Computed values

Ti6ZnBi in P-6m2, neutral Ti vacancy (site 1 of 2), 24-atom cell, from the pure elements by MACE-MPA-0 (machine-learned potential) -> formation energy 1.37 eV
AlAs2Ga7Sb6 in Cm, #8, neutral oxygen interstitial, 32-atom cell, from the pure elements by r2SCAN -> formation energy -2.00 eV
NiSnY in P31m, #157, neutral vacancy on the nickel sublattice (next to 6 Sn and 3 Y), 27-atom cell, from the pure elements by LDA (remark: doubtful: it includes the strain energy of another functional's geometry) -> formation energy 1.19 eV
Hf4S9TeZr in P3m1, #156, neutral vacancy on the sulfur sublattice (site 5 of 9), 45-atom cell, from the pure elements by r2SCAN+rVV10+SOC (remark: doubtful: it includes the strain energy of another functional's geometry) -> formation energy 4.59 eV